Calculated properties

According to rev-vdW-DF2, CH2C(O)CHC(CH)O on the (0001) surface of ruthenium precovered with 3.9 oxygen atoms per nm² (1.02 nm² cell) has a shortest bond from adsorbate C to surface Ru of 1.98 Å, a shortest bond from adsorbate O to surface Ru of 2.05 Å, a longest C-C bond length within the adsorbate of 1.47 Å and a longest C-O bond length within the adsorbate of 1.32 Å.